Computed values

crystal, case, theory, remark, result
Q³ α-cristobalite SiO₂(101) surface (4.9 SiOH nm⁻²), "band of the bend of CH bonded to two C and Ru (the lower in wavenumber of 2 such; one mode per cell) at the reacting site after the step O-H* + Ru(EtCp)(dmpd) → O-Ru(dmpd)* + EtCpH (dmpd = 2,4-dimethylpentadienyl), 1.6 nm² supercell", rev-vdW-DF2, not checked against measurements; the product may have lower forms, "infrared intensity (per cell, field normal to the surface) 0.4 km/mol"
"hydroxylated α-Al2O3(0001), with 15.3 bridging OH per nm²", "band of the umbrella of CH3 bonded to O (mixed with the antisymmetric deformation of CH3 bonded to O; 2 modes per cell) at the reacting site after the step O-H* + SiPh(OMe)3 → O-SiPh(OMe)2* + MeOH, 1.4 nm² cell", r2SCAN+rVV10, not checked against measurements; the product may have lower forms, "infrared intensity (per cell, field normal to the surface) 1.2 km/mol"
Al(111) with no preadsorbed species, "band of the umbrella of CH3 bonded to Al (one mode per cell) at the reacting site after the step SiMe3* → SiMe2* + Me* (earlier: SiMe3(NMe2) dissociates at its bond to NMe2), 1.1 nm² supercell", rev-vdW-DF2, not checked against measurements; the product may have lower forms, "infrared intensity (per cell, field normal to the surface) 2.4 km/mol"
dimerized Si(100)-(2×1) slab with one Si–NH₂ and one Si–H bond per dimer (all Si–NH₂ on the same side of the row), "band of the Si-N stretch of NH2 bonded to Si (3 modes per cell) at the reacting site after the step N-H* + MoO2Cl2 → N-MoO2Cl* + HCl, 1.2 nm² supercell", r2SCAN+rVV10, not checked against measurements; the product may have lower forms, "infrared intensity (per cell, field normal to the surface) 7.3 km/mol"
"iridium(111) carrying a quarter monolayer of oxygen in fcc hollows, (2×2)", "band of the Ru-C stretch of CH bonded to two C and Ru (one mode per cell) at the reacting site after the step RuCp2 → C10H9Ru* + H* (RuCp2 dissociates at a C-H bond of a ring), 1.0 nm² supercell", rev-vdW-DF2, not checked against measurements; the product may have lower forms, "infrared intensity (per cell, field normal to the surface) 12 km/mol"
AlN(101̄0) fully covered with Al–NH₂ and N–H groups (one adsorbate per top-layer Al or N), "band of the wag of NH2 bonded to Al (mixed with the torsion of NH2 bonded to Al; 5 modes per cell) at the reacting site before the step N-H* + HfCl4 → N-HfCl3* + HCl, 0.9 nm² supercell", DFT (PBEsol), not checked against measurements, "infrared intensity (per cell, field normal to the surface) 0.8 km/mol"
Ru(0001) with hcp-site O at one-quarter-monolayer coverage in a (2×2) arrangement, "band of the skeletal bend at N bonded to two C, Hf and Ru (one mode per cell) at the reacting site after the step Hf(NMe2)4 → Hf(NMe2)3* + NMe2*, 1.0 nm² supercell", DFT (PBEsol), not checked against measurements; the product may have lower forms, "infrared intensity (per cell, field normal to the surface) 1.3 km/mol"
a-InGaZnO₄ terminated by OH at an areal density of 6.9 nm⁻², "band of the Ga-O stretch of OH bonded to Ga (2 modes per cell) at the reacting site after the step O-GaMe2* + H2O → O-GaMe(OH)* + CH4 (earlier: GaMe3 binds at O-H and loses Me as CH4), 1.2 nm² supercell", rev-vdW-DF2, "not checked against measurements; one small patch, and a learned potential made the glass; the product may have lower forms", "infrared intensity (per cell, field normal to the surface) 11 km/mol"
aminated monoclinic-phase HfO₂(001) surface with 3.8 nm⁻² bridging NH₂ plus 3.8 nm⁻² bridging OH, "band of the symmetric N-H stretch of NH2 bonded to two Hf (one mode per cell) at the reacting site before the step N-H* + SiMe3(NMe2) → N-SiMe3* + HNMe2, 1.1 nm² supercell", DFT (PBEsol), not checked against measurements, "infrared intensity (per cell, field normal to the surface) 1.7 km/mol"
Mo(110) with no preadsorbed species, "band of the rock of CH3 bonded to N (the 2nd highest in wavenumber of 4 such; one mode per cell) at the reacting site after the step SiMe3(NMe2) → SiMe3* + NMe2*, 1.1 nm² supercell", r2SCAN+rVV10, not checked against measurements; the product may have lower forms, "infrared intensity (per cell, field normal to the surface) 0.0 km/mol"
a-Si₃N₄ with 4.3 NH₂ sites/nm² and 4.3 NH sites/nm², "band of the rock of CH3 bonded to N (the 2nd highest in wavenumber of 4 such; one mode per cell) at the reacting site after the step N-H* + Hf(NMe2)4 → N-Hf(NMe2)3* + HNMe2, 1.2 nm² supercell", r2SCAN+rVV10, "not checked against measurements; one small patch, and a learned potential made the glass; the product may have lower forms", "infrared intensity (per cell, field normal to the surface) 0.5 km/mol"
"Si₀.₅Ge₀.₅(100), dimers OH-terminated on Si and H-terminated on Ge, alternating sides along the row", "band of the symmetric N-C stretch of CH3 bonded to N (3 modes per cell) at the reacting site after the step O-H* + Hf(NMe2)4 → O-Hf(NMe2)3* + HNMe2, 1.2 nm² supercell", DFT (PBEsol), "not checked against measurements; one random arrangement of the alloy; the product may have lower forms; rough, from few k-points", "infrared intensity (per cell, summed over both in-plane directions) 500 km/mol"